β-Si₃N₄ (0001) surface without adsorbates, surface N atom (bonded to 2 Si, and to C of the adsorbate; 0.3 Å below the adsorbate-free surface's top heavy atom) beside reacted Pt(MeCp)Me3 (split into C9H15Pt (on N and Si) and H (on N)), coverage 0.67 per nm²
functional: r2SCAN on r2SCAN+rVV10 geometries
remark: the surface is metastable, as it has a lower form; other products may be lower
Bader charge on N in the ground state: -1.90 e
net Bader charge of the core-ionized nitrogen atom, core-hole charge included: -1.52 e

α-In₂Se₃-type monolayer of Al₂SeTe₂ (Se-Al-Te-Al-Te from the bottom), the polar form is the one with its fourfold metal below, in a form with the polarity reversed, on its own relaxed lattice
functional: DFT (LDA)
remark: not checked against measurements; rough, as the gap is nearly or fully closed; the gap closes away from the polar form, so it's sensitive to the k-mesh
energy relative to the polar form: 76.64 meV per 5-atom cell

bare Rh(111), ordered monolayer of the thiol C7H8S (R-SH → RS* + ½ H2, R = benzyl), 3.22 molecules per nm², 1 per cell
functional: rev-vdW-DF2
average number of bonds to the surface: 3 per molecule
mean S_ads–Rh_surf bond length: 2.49 Å

borosilicate glass with 4 B per 15 Si and one extra W atom, mean over cells' lowest sites
functional: PBEsol on r2SCAN geometries
remark: not checked against measurements; the glass is a bond-switching model
charge-state transition level (3+/2+) referenced to the VBM: 0.38 eV
charge-state transition level (2+/+) referenced to the VBM: 0.74 eV
charge-state transition level (+/0) referenced to the VBM: 2.49 eV

CH₃CH(CH₃)O-precovered (3.6 nm⁻²), Al-terminated Al₃Ti(110) with adsorbed AlH(CH₃)₂, 1.4 nm² cell
functional: rev-vdW-DF2
remark: the layer rearranges into a higher form than its reference, and a lower one may exist; an adsorbed state may be short-lived
shortest H-Al distance (adsorbate H, surface Al): 1.77 Å
maximum Al-C bond length within the adsorbate: 1.99 Å
aluminum–hydrogen bond length in the adsorbate: 1.73 Å

hafnium silicate (HfSiO₄) (#141), titanium-for-hafnium substitution next to a lanthanum-for-hafnium substitution, in its lowest form at each charge
functional: DFT-HSE06
remark: the supercell may bias an open shell's anisotropy; not checked against measurements
lowest of the three principal elastic dipole components, charge +1, Fermi level pinned to the VBM (positive = lattice dilation): 14.7 eV
intermediate principal value of the elastic dipole tensor (positive = expansive) for charge state +1, Fermi level at the VBM: 16.3 eV
largest principal value of the elastic dipole tensor in charge state +1 with the Fermi level at the VBM (positive for lattice expansion): 26.3 eV

hafnium oxide (HfO₂) (#29), hydrogen in an interstitial position next to a scandium-for-hafnium substitution, charge -1, spin 1/2, about C1 symmetry, nucleus: Hf with 7 O at 2.05 to 2.22 Å, 4.68 Å from the atom with the most spin
functional: DFT-HSE06
remark: this charge is never the stable one; the electron may be partly the host's own
Voronoi spin population of the atom: 0.015 electrons
site-projected net spin of s character (PAW sphere): 0.001 electrons
net p-electron spin within the atom's projector augmented-wave sphere: 0.001 electrons
atomic d spin population ρd (PAW sphere): 0.014 electrons

transition state for gas-phase ligand exchange between TaBr₅ and BCl₃ to give TaBr₄Cl and BBrCl₂, singlet path, step 2 of 2
functional: ωB97X-D3(BJ)
B-Br internuclear distance for the bond formed in going from reactants to products: 2.00 Å
Mayer bond order of the B–Br bond formed in the reaction: 1.01

amorphous Ta₃₉Al₁₄N₄₇ with one added Sb atom, relaxed from the largest voids, mean over sites
functional: RPBE on r2SCAN geometries
remark: not checked against measurements; a learned potential made the glass
solution energy with respect to elemental bulk Sb: 2.47 eV

gaseous GeClBr3, name: tribromochlorogermane
functional: binary-encounter-Bethe (BEB) theory on Hartree-Fock orbitals with an ωB97M-V threshold
remark: this method missed its lab check
maximum total EI cross section: 16.8 Å²

amorphous In-Ga oxide (In:Ga = 2:1), O atom (bonded to 2 In and 1 Ga; 2.72 Å from the defect) at an O vacancy holding one H (charge -1; as H on metal; the missing O was bonded to 2 In and 2 Ga; nearest metals In at 1.9 Å, Ga at 1.9 Å, Ga at 2.1 Å, In at 2.6 Å and Ga at 3.5 Å)
functional: LAK on r2SCAN geometries
remark: such values missed their lab check; a learned potential made the glass; metals trap two of the electrons, and in HSE06 such forms are almost never as stable as charge +1
¹⁷O quadrupole coupling constant (C_Q): 5.10 MHz

diffusion of the Si self-interstitial along the coincidence interface of tetragonal WSi2(110) with Ti-terminated TiN(111), matched at 4:9 surface cells, rotated by 0.2°, TiN strained by 1.2% and 0.4%
functional: DFT-r2SCAN
remark: this method missed its lab check; an idealized interface
migration barrier in the easiest direction minus the bulk's, plus the segregation energy: -1.98 eV

Ga₂O₃ in the amorphous phase, O atom (bonded to 3 Ga; 2.55 Å from the defect) at interstitial H (charge -1; as H on metal; nearest metals Ga at 1.6 Å, Ga at 1.9 Å, Ga at 2.9 Å, Ga at 3.0 Å and Ga at 3.4 Å)
functional: DFT-r2SCAN
remark: such values missed their lab check; a learned potential made the glass; usually not the lowest form at this charge; includes a lasting rearrangement of the glass
¹⁷O quadrupole coupling constant (C_Q): 5.61 MHz
EFG asymmetry parameter η: 0.55

amorphous Ga-Zn-O with Ga:Zn = 1:2, O atom (neighbours Ga at 1.89 Å (which has 4 O), Ga at 1.90 Å (4 O), Zn at 2.07 Å (4 O)), defect-free, quenched sample 7
functional: HSE06 ΔSCF on r2SCAN geometries
remark: not checked against measurements; a learned potential made the glass
O 1s XPS binding energy shift vs. the mean over O atoms in the defect-free film: 0.29 eV

molybdenum disilicide (MoSi₂) (#139), silicon vacancy defect
functional: r2SCAN + transition-state theory with r2SCAN vibrations
remark: this method missed its lab check on diffusion in compounds
base-10 logarithm of the point-defect diffusivity (cm²/s) at 300 °C for migration within the basal plane: -7.1

4H-silicon carbide (#186), magnesium-for-silicon substitution next to a chlorine-for-carbon substitution, in its lowest form at each charge
functional: DFT-HSE06
remark: not checked against measurements
defect relaxation volume for q = 0: 16.8 Å³
formation energy sensitivity to equibiaxial tensile strain in the (001) plane for the defect with charge 0, ∂E_form/∂ε: -438 meV/%
lowest slope of formation energy vs. tensile strain among defect orientations, uniaxial stress along [100], charge 0: -220 meV/%
highest slope of formation energy vs. tensile strain among defect orientations, uniaxial stress along [100], charge 0: -145 meV/%

reaction Ni(iPr-dad)2* → Ni(iPr-dad)* + iPr-dad* on Ni(111), iPr-dad: 1,4-diisopropyl-1,4-diazabutadiene
functional: harmonic transition-state theory on rev-vdW-DF2
remark: this method missed its lab check on barriers; the barrier may be far too high, as the path may not begin at the reactant's lowest pose; DFT didn't follow the whole path
log10 of the rate constant of the forward reaction in s⁻¹ at 200 °C: -3.8
log10 of the rate constant of the forward reaction in s⁻¹ at 300 °C: -0.5
log10 of the rate constant of the forward reaction in s⁻¹ at 400 °C: 1.8
base-10 logarithm of the per-site reverse rate constant in s⁻¹ at 300 °C and unit coverages: -9.0
log10 of the reactive sticking coefficient at 300 °C: 0.0

rutile SnO2 (P42/mnm), Ca on Sn's site, net spin 3 μB at charge +1 and 2 μB at charge 0
functional: DD-r2SCAN + one-dimensional multiphonon theory with HSE06 coupling
remark: the spin is unsure; from an extrapolated curve; near or past the s-wave limit, so it only shows fast capture; such values missed their lab check badly, and real capture can be far faster
direct NMP hole capture cross section, 300 K, charge state 0: 4.2e-14 cm²

hydroxyl-covered wurtzite-type ZnO(0001) bearing 5.6 bridge-bonded OH groups per square nanometer, surface Zn atom (bonded to 3 O, and to O of the adsorbate; 1.4 Å below the adsorbate-free surface's top heavy atom) beside the adsorbed product of the step O-InEt2* + H2O → O-InEt(OH)* + C2H6 (earlier: InEt3 binds at O-H and loses Et as C2H6), coverage 0.92 per nm²
functional: PBEsol ΔSCF on r2SCAN+rVV10 geometries
remark: its lab check passed, but had no case like this; the slab has an unscreened polarization field; the slab's own field lowers the top's lines by roughly 0.2 eV against the substrate's; its calibration, in a metal, may not carry over; the product may have lower forms
binding energy Eb of the zinc 2p3/2 level with respect to the vacuum level of the surface without adsorbates (calibrated to one measured line): 1023.96 eV

N vacancy near the interface of Si₃N₄ on the polar faces of Al₀.₂₅Ga₀.₇₅N, 0.8 Å into the Al0.25Ga0.75N from interface 2, the N face, (000-1), of Al0.25Ga0.75N against Si3N4, total charge +1, reaction: the N vacancy + H2 → 2 H on its cations
functional: DFT-r2SCAN
remark: one path at one site in one model; the H2 is bound to the site; a doubtful saddle; no saddle lies above both ends; more than one step, with one saddle converged; the path dips below its end; not checked against measurements
reverse energy barrier: 1.29 eV

amorphous In-Zn oxide (In:Zn = 1:3), O atom (bonded to 3 In; to 4 In without the defect; 2.90 Å from the defect) at an O vacancy with one H 2.1 Å away (charge -1; as H on metal; the missing O was bonded to 2 In and 2 Zn; the metals nearest to the vacant site are Zn at 1.7 Å, In at 2.0 Å, Zn at 2.3 Å, In at 2.6 Å and Zn at 2.6 Å)
functional: DFT-r2SCAN
remark: such values missed their lab check; a learned potential made the glass; it may ionize in a larger cell; metals trap two of the electrons, and in HSE06 such forms are almost never as stable as charge +1
¹⁷O quadrupole coupling constant (C_Q): 4.35 MHz
EFG asymmetry parameter η: 0.67

orthorhombic (Pca2_1) Hf₀.₅Zr₀.₅O₂(001) ferroelectric capacitor with Ti-terminated TiN(111) electrodes at zero bias, 8 cation planes thick, ordered alloy, rock-salt TiN strained to fit the film, abrupt single-domain model, polarization counted from cubic fluorite, with 1/6 O removed for each outermost cation at its top interface, polarized away from the top interface
functional: r2SCAN+rVV10
remark: the same calculation in HSE06 missed its lab check; the film became distorted at an interface
n-type Schottky barrier with polarisation pointing towards the interface: 0.37 eV

diamond (Fd-3m) with Te on 0.781% of the C sites (1.4×10²¹ cm⁻³), periodic array of neutral dopants, at the undoped r2SCAN lattice, lowest competing form, site symmetry 3m
functional: DFT-r2SCAN
remark: not checked against measurements
energy referenced to the most stable defect geometry with local symmetry 3m: 0.21 eV
mean nearest-neighbour distance of tellurium: 1.931 Å
shortest nearest-neighbour bond length at the tellurium atom: 1.901 Å
maximum Te–ligand bond length: 2.022 Å
displacement of the Te atom from its ideal lattice site: 0.14 Å

the reaction CH3CH2CH2CH2* → CH3CH2CH2CH* + H* on Co/Si-terminated CoSi2(110)
functional: RPBE//rev-vdW-DF2
remark: the barrier may be too low, as DFT didn't follow the whole path
reaction barrier measured from the adsorbed reactant: 0.65 eV